Simulation summary

compound & system & theory & QTAIM charge of a single Mo atom 3.5 Å away from the defect centre [e] & QTAIM charge of a single Mo atom 3.6 Å away from the defect centre [e] & 2-atom average of the S net atomic charge (Bader) at 4.1 Å from the defect center [e] & 2-atom average of the S net atomic charge (Bader) at 4.2 Å from the defect center [e] & QTAIM charge of a single S atom 4.7 Å away from the defect centre [e] \\
\hline
2H-molybdenum disulphide & defect pair of substitutional Se on the S site and substitutional O on the S site, 2H, expt. lattice, 0 charge state & r2SCAN meta-GGA & 1.39 & 1.22 & -0.63 & -0.64 & -0.63 \\